Computed values

- SmAsTe in Pnma: HSE06 (remark: 4f levels left out) calculated minimum vertical gap between the valence and conduction bands 0.49 eV
- B3 H11 Li2 in No. 1: GGA-PBE density 0.68 g/cm3, E_hull (compound itself excluded from the hull) 41 meV atom⁻¹, cohesive energy 3.17 eV atom⁻¹
- Bi1 K2 Nb1 O6 in No. 46: evGW0 from PBE E_g^dir (evGW₀) 1.10 eV
- RbV2HS2 in P4/mmm: HSE06 maximum local moment m_max 1.83 μB, spontaneous magnetization 0.00 T, min(E_non-FM) − E_FM -843 meV per magnetic atom